DFT results

Calculations on a Si dangling bond (three O back bonds) near the interface of SiO$_{2}$ with the polar faces of 4H-SiC (4.6 Å into the amorphous SiO2 from interface 1, the Si face, (0001), of 4H-SiC against SiO2, total charge 0, reaction: Si• + HF → Si-F + H) with LC-ωPBE (remark: one path at one site in one model; the released atom ends up bonded, not free; an end point may not be fully relaxed; more than one step, with one saddle converged; not checked against measurements) yield a saddle-point energy relative to the neutral dangling bond and HF at infinite separation of 0.87 eV.